With transition-state theory on r2SCAN+rVV10, we obtain for the reaction SiH3CH3(g) → SiH3* + CH3* (dissociative adsorption) at two neighbouring atoms of a step's edge (bare Si and bare Si) on otherwise H-terminated Si(001)-(2×1) with nonrebonded SB steps (A = 4.73 nm² per surface cell) (remark: this method missed its lab check on barriers; a spin crossing wasn't calculated) a log rate (base 10, s⁻¹ per free site) with the gas at 1 Torr as the initial state, at 400 °C of -5.6, a log rate (base 10, s⁻¹ per free site) with the gas at 1 Torr as the initial state, at 600 °C of -3.9, a log rate (base 10, s⁻¹ per free site) with the gas at 1 Torr as the initial state, at 800 °C of -2.8, a log rate (base 10, s⁻¹ per free site) with the gas at 1 Torr as the initial state, at 1000 °C of -2.0, a log10 k (s⁻¹) for barrier crossing from the adsorbed state, 400 °C of 2.4 and a log10 k (s⁻¹) for barrier crossing from the adsorbed state, 600 °C of 4.4. With transition-state theory on HSE06-D3(BJ)//r2SCAN+rVV10 with a CCSD(T) cluster correction, we obtain for the etch step (*O)3SiF + CF4(g) → (*O)2SiF2 + *OCF3 (CF4 breaking the Si-O back bond) on low-cristobalite SiO2(101) carrying 4.9 single silanol (≡Si–OH) sites per nm² (simulation cell of 1.63 nm²) (remark: r2SCAN+rVV10 missed its lab check on barriers) a log10 of the rate of passage through the TS in s⁻¹ per free site from the gas-phase reactant at 1 Torr and 25 °C of -61.1, a log10 of the rate of passage through the TS in s⁻¹ per free site from the gas-phase reactant at 1 Torr and 250 °C of -34.0, a log10 of the rate of passage through the TS in s⁻¹ per free site from the gas-phase reactant at 1 Torr and 600 °C of -19.3, a log₁₀ of the surface reaction rate constant k (s⁻¹) from the adsorbed state at 25 °C of -53.1 and a log₁₀ of the surface reaction rate constant k (s⁻¹) from the adsorbed state at 250 °C of -25.3. With transition-state theory on RPBE//r2SCAN+rVV10, we obtain for the reaction GeH4(g) → GeH3* + H* (dissociative adsorption; GeH3 goes to the Ge atom and H to the Si atom) at the two atoms of one dimer (bare Ge and bare Si) on clean germanium (001) surface with a 2×1 reconstruction (A = 2.56 nm² per surface cell) (remark: r2SCAN+rVV10 missed its lab check on barriers) a log rate (base 10, s⁻¹ per free site) with the gas at 1 Torr as the initial state, at 300 °C of -2.0, a log rate (base 10, s⁻¹ per free site) with the gas at 1 Torr as the initial state, at 400 °C of -1.2 and a log rate (base 10, s⁻¹ per free site) with the gas at 1 Torr as the initial state, at 500 °C of -0.7. With transition-state theory on HSE06-D3(BJ)//r2SCAN+rVV10, we obtain for the reaction SiHCl3(g) → SiHCl2* + Cl* (dissociative adsorption; SiHCl2 goes to the Ge adatom and Cl to the Ge rest atom) at an adatom and the nearest rest atom (bare Ge and bare Ge) on clean Ge(111)-2×2 adatom surface (A = 1.66 nm² per surface cell) (remark: r2SCAN+rVV10 missed its lab check on barriers) a log rate (base 10, s⁻¹ per free site) with the gas at 1 Torr as the initial state, at 300 °C of -5.7, a log rate (base 10, s⁻¹ per free site) with the gas at 1 Torr as the initial state, at 400 °C of -4.6, a log rate (base 10, s⁻¹ per free site) with the gas at 1 Torr as the initial state, at 500 °C of -3.7, a log10 k (s⁻¹) for barrier crossing from the adsorbed state, 300 °C of 0.2, a log10 k (s⁻¹) for barrier crossing from the adsorbed state, 400 °C of 1.9 and a log10 k (s⁻¹) for barrier crossing from the adsorbed state, 500 °C of 3.3. Calculations on the etch step (*N)2Si(OH)2 + H2O(g) → (*N)Si(OH)3 + *NH (H2O breaking the Si-N back bond; once the site has reacted with 1 H2O) on amorphous Si3N4 with NH2 and NH surface densities of 4.3 and 4.3 nm⁻² (at the silicon atom that originally has 1.63 and 1.66 Å Si-O bonds and 1.75 and 1.79 Å Si-N bonds, losing the 1.75 Å bond, 1.16 nm² per cell) with transition-state theory on HSE06-D3(BJ)//r2SCAN+rVV10 (remark: r2SCAN+rVV10 missed its lab check on barriers; its edge-sharing tetrahedra may be unusually reactive; one patch of a glass that a learned potential made; one site of one small amorphous model; the surface is metastable, as it has a lower form) yield a log10 of the rate of passage through the TS in s⁻¹ per free site from the gas-phase reactant at 1 Torr and 25 °C of -20.3, a log10 of the rate of passage through the TS in s⁻¹ per free site from the gas-phase reactant at 1 Torr and 250 °C of -11.1, a log10 of the rate of passage through the TS in s⁻¹ per free site from the gas-phase reactant at 1 Torr and 600 °C of -6.1, a log₁₀ of the surface reaction rate constant k (s⁻¹) from the adsorbed state at 25 °C of -18.3, a log₁₀ of the surface reaction rate constant k (s⁻¹) from the adsorbed state at 250 °C of -5.4 and a log₁₀ of the surface reaction rate constant k (s⁻¹) from the adsorbed state at 600 °C of 1.4.